Computed values

LDA predicts that triclinic Al2Si2S3O3 (P1, no. 1) (remark: doubtful: the cell and its end members may not have kept one structure) has an energy of mixing ΔE_mix (reference states: AlSiO3 and AlSiS3, both in space group P-31m) of 96.52 meV/atom.